compound  space group  case  functional  atomic volume [Å^3/atom]
NiCo2Si6  I4/mmm  +2% (001) biaxial strain  GFN1-xTB (tight binding)  14.2
CdKSb  P6_3mc  -  PET-OMat-S (machine-learned potential)  40.6